DFT results

GaAl3P2Se2 (space group R3m) by optB86b-vdW => atomic volume 22.9 Å3/atom
Ba4CeO6 (space group R-3c) by r²SCAN => atomic volume 19.4 Å3/atom